Computed values

crystal	symmetry	case	theory	result
AlMg2AsN4	Pmn2_1	-	DFT (r2SCAN)	mean atomic volume 11.5 Å3/atom
intermetallic HgBi2	P-3m1	-	r²SCAN+rVV10	formation energy per atom 0.06 eV atom⁻¹
Al2Ti5CN2	R3m	temperature: 300, grain: 20	Boltzmann equation in r²SCAN	r2SCAN Boltzmann-equation mean phonon linewidth relative to frequency at 300 K 0.40 %; off-diagonal fraction κ_OD/κ_L at 300 K (BTE, r2SCAN) 0.35 %
In4AsP3	I-42m	-	at 0 K, r²SCAN+rVV10	largest linear electro-optic coefficient at constant strain 3.04 pm/V; maximum clamped electro-optic figure of merit n³r 99.7 pm/V; maximum ratio of clamped n³r to the dielectric constant in the field direction 7.58 pm/V